adsorbate-free Ru (0001) facet, surface Ru atom (bonded to H and 9 Ru, and to C of the adsorbate; 0.1 Å above the adsorbate-free surface's top heavy atom) beside reacted HCOOH (split into CHO2 (on Ru) and H (on Ru)), coverage 0.99 per nm² / r2SCAN ΔSCF on r2SCAN+rVV10 geometries (remark: other products may be lower) / Ru 3d5/2 core-level binding energy (CLBE, Fermi-level reference, aligned to one measured peak) 279.84 eV / E_B(Ru 3d5/2) − E_B(substrate Ru 3d5/2) -0.16 eV / initial-state contribution to the Ru 3d5/2 core-level shift relative to the substrate peak -0.20 eV / relaxation contribution to the Ru 3d5/2 chemical shift with respect to the substrate peak 0.04 eV